Simulation summary

| Compound | Symmetry | System | Functional | Remark | Result |
|---|---|---|---|---|---|
| cuprite (Cu$_{2}$O) | - | Cl incorporated on the O sublattice adjacent to an interstitial H atom, ground-state structure at each charge state q | HSEsol | not checked against measurements | transition level above valence band (+1/0) 0.39 eV; pressure coefficient of the transition level's height above the valence band (+1/0) -2 meV/GPa; pressure coefficient of the transition level's depth below the conduction band (+1/0) 25 meV/GPa |
| diamond cubic Si | Fd$\bar{3}$m | interstitial Cd atom, total magnetization (μB): 1 for q = +1, 0 for q = 0, metastable minimum for q = +1 | DD-r²SCAN | one charge is never the lowest (negative U) | transition level above valence band (+1/0) 0.07 eV; transition level below conduction band (+1/0) 1.08 eV |
| monoclinic HfO$_{2}$ | P2$_{1}$/c | interstitial Cu atom, ground-state structure at each charge state q | r²SCAN | not checked against measurements | transition level above valence band (+2/+1) 1.69 eV; pressure coefficient of the transition level's height above the valence band (+2/+1) -5 meV/GPa; pressure coefficient of the transition level's depth below the conduction band (+2/+1) 11 meV/GPa |
| wurtzite AlN | - | W incorporated on the Al sublattice | r²SCAN with HSE06 band edges | spin-orbit coupling matters here, and is left out; less sure for a partly filled d or f shell; the host's gap may be too narrow | transition level above valence band (+2/+1) 2.33 eV; transition level below conduction band (+2/+1) 3.27 eV; transition level above valence band (+1/0) 4.18 eV; transition level below conduction band (+1/0) 1.41 eV; transition level above valence band (0/-1) 4.70 eV; transition level below conduction band (0/-1) 0.90 eV |
| A-type La$_{2}$O$_{3}$ | - | Zn incorporated on the La sublattice, spin-polarized, total moment 3 μB at charge state +2 and 2 μB at charge state +1 | HSE06 | the same atoms are lower as another defect; the spin is unsure; the host itself traps this carrier about as well | transition level above valence band (+2/+1) 0.53 eV; transition level below conduction band (+2/+1) 4.71 eV |
| α-quartz GeO$_{2}$ | P3$_{1}$21 | interstitial Ta atom | r²SCAN with HSE06 band edges | a lower state may be missing; spin-orbit coupling matters here, and is left out; less sure for a partly filled d or f shell; an unsure finite-size correction; the host's gap may be too narrow; the guest may have taken a host atom's site | transition level above valence band (+3/+1) 3.07 eV; transition level below conduction band (+3/+1) 2.42 eV |
| substitutional Mg on the W site in freestanding 2H-WS$_{2}$ monolayer | - | - | rev-vdW-DF2 | such values missed their lab check | transition level above valence band (+1/0) -0.02 eV; transition level below conduction band (+1/0) 1.88 eV; transition level relative to the vacuum level (+1/0) -5.94 eV; transition level above valence band (0/-1) 0.95 eV; transition level below conduction band (0/-1) 0.92 eV; transition level relative to the vacuum level (0/-1) -4.98 eV |
| zinc-blende GaSb | F-43m | N on Sb's site | DD-RSH-CAM | an unsure finite-size correction; spin-orbit coupling matters here, and is left out; may be too deep; a lower state may be missing; a charge may not be stable; a less sure level | transition level above valence band (0/-1) 0.64 eV; transition level below conduction band (0/-1) 0.37 eV |
| α-BeO | - | F incorporated on the O sublattice adjacent to an interstitial H atom, ground-state structure at each charge state q | HSE06 | not checked against measurements | transition level above valence band (0/-2) 8.54 eV; pressure coefficient of the transition level's height above the valence band (0/-2) 23 meV/GPa; pressure coefficient of the transition level's depth below the conduction band (0/-2) 27 meV/GPa |
| 4H-SiC | - | Cl incorporated on the C sublattice adjacent to an interstitial F atom, ground-state structure at each charge state q | DD-r²SCAN | its two charges lie on unlike sites or axes; not checked against measurements | transition level above valence band (+2/+1) 2.35 eV; pressure coefficient of the transition level's height above the valence band (+2/+1) 10 meV/GPa; pressure coefficient of the transition level's depth below the conduction band (+2/+1) -7 meV/GPa |
| rutile TiO$_{2}$ | P4$_{2}$/mnm | interstitial Pd atom | r²SCAN with HSE06 band edges | a lower state may be missing; less sure for a partly filled d or f shell; a charge may not be stable; the host's gap is unsure | transition level above valence band (+4/+3) 1.79 eV; transition level below conduction band (+4/+3) 1.59 eV; transition level above valence band (+3/+2) 1.97 eV; transition level below conduction band (+3/+2) 1.41 eV |
| N_O in amorphous In-Zn oxide (In:Zn = 1:2) | - | O site, d(O–Zn) = 2.02, 2.04 Å and d(O–In) = 2.09, 2.16 Å in the pristine structure | HSE06 | a learned potential made the glass; not checked against measurements, and a related check on crystals missed; one site in one model | transition level above valence band (+1/-1) 1.63 eV |